Computed values

Q: What does rVV10 give for neutral Li at an interstitial site in orthorhombic Ti2WMoTe8 (space group #25) (24-atom supercell)?
A: The N(E) within ~0.4 eV of E_F is 0.662 states/eV per atom.

Q: What does DFT (PBEsol) give for rhombohedral RbTlI2 (space group #160)?
A: The lowest zone-center optical phonon frequency (negative if imaginary) is 39.18 cm-1.

Task: estimate the DFT (r2SCAN) result for the (11-20) face of rhombohedral RbEuS2 (space group #166) (film 4.1 angstroms in thickness) (remark: doubtful: it includes the strain energy of another functional's geometry).
Answer: surface energy γ 0.53 J/m2

Task: estimate the HISS result for a sheet of GeSbTe (space group Pnna) (2 layers).
Answer: calculated bandgap energy 1.83 eV

Task: estimate the WC result for a sheet of CoFCl.
Answer: highest spin magnetic moment among all atomic sites 2.491 μ_B

Q: What does DFT (PBEsol) give for the (101) face of tetragonal LaNi4Ge2 (space group #140) (film 5.2 angstroms in thickness)?
A: The calculated bandgap energy is 0.00 eV.

Q: What does PBEsol+D3 give for monoclinic CuCd2GaTe2S2 (space group #5)?
A: The reciprocal of the direction-averaged inverse hole effective mass is 0.251 mₑ.

Task: estimate the DFT (LDA) result for monoclinic Sn2Ge3 (space group #12).
Answer: N(E) within ~0.4 eV of E_F 0.131 states/eV per atom

Task: estimate the hybrid DFT (HSE06) result for the (100) face of tetragonal Nb5Mo4 (space group #139) (film 14.4 angstroms in thickness).
Answer: electron work function 3.82 eV

Task: estimate the DFT (PBEsol) result for a neutral missing B atom (3-fold site) in orthorhombic Mn3AlB4 (space group #47) (32-atom supercell).
Answer: N(E) within ~0.4 eV of E_F 0.565 states/eV per atom, spin polarization P close to the Fermi level 17.42 %, net spin magnetic moment per cell 6.768 μ_B and highest spin magnetic moment among all atomic sites 1.377 μ_B

Task: estimate the DFT (PBEsol) result for the (10-10) face of rhombohedral WCo (space group #166) (film 6.2 angstroms in thickness) (remark: doubtful: the cells may be in different spin or electronic states, so their differences needn't come from the stated change).
Answer: net magnetization 0.14 μ_B/atom

Task: estimate the DFT (PBEsol) result for α-quartz GeO2.
Answer: E_form -1.66 eV per atom
Experimentally, GeO2 (P3121) has a formation enthalpy of -131.7 kcal/mol (quartz type).